First-principles data

| Crystal | Symmetry | Case | Functional | Remark | γ_surf [J/m^2] |
|---|---|---|---|---|---|
| LiTlZnSe₂ | No. 12 | (010) slab, 8.3 Å film | HSE06 hybrid DFT | - | 0.30 |
| Cu₂TeSe₃ | No. 9 | (010) slab, 17.1 Å film | PET-OMat-S (machine-learned potential) | - | 0.14 |
| LaAg₂Si₂ | No. 139 | (100) slab, 6.4 Å film | HSE06 hybrid DFT | doubtful: it includes the strain energy of another functional's geometry | 1.38 |
| IrPTe | No. 198 | (001) slab, 9.0 Å film | DFT-LDA | doubtful: it includes the strain energy of another functional's geometry | 1.52 |